MgCoO2 in Pmmm, no. 47, (100) biaxial strain, ε = +2% | DFT-LDA | lattice constant a 2.811 Å | lattice constant b 3.029 Å | lattice constant c 4.239 Å | density 5.301 g/cm³ | mean distance to the nearest neighbour 2.066 Å | shortest distance from Mg to its first shell of neighbours 2.066 Å
TiMoN in Imma, no. 74, -1% strain applied along the [010] axis | GGA-PBEsol | lattice constant a 4.145 Å | lattice constant b 4.211 Å | lattice constant c 8.088 Å | density 7.426 g/cm³ | mean distance to the nearest neighbour 2.023 Å | shortest distance from N to its first shell of neighbours 1.990 Å
ordered Sr0.5Ca0.5O in R-3m, no. 166, -2.4% strain applied along the [0001] axis | GGA-PBE | lattice constant a 3.564 Å | lattice constant c 16.99 Å | density 4.257 g/cm³ | mean distance to the nearest neighbour 2.476 Å | shortest distance from Ca to its first shell of neighbours 2.453 Å | longest distance from Ca to its first shell of neighbours 2.453 Å
NaTi2V6O13 in P1, no. 1 | PBE+U | lattice constant a 6.526 Å | lattice constant b 6.556 Å | lattice constant c 6.605 Å